Calculated properties

Calculations on GdSeO3Cl in Pnma with HISS yield a net magnetic moment of 1.2 μB/atom.

Calculations on a slab cut parallel to the (100) plane of lanthanum vanadium trioxide (approximately 8 Å thick, with S on the outermost O sites) with DFT-PBEsol yield a net magnetic moment of 0.4 μB/atom.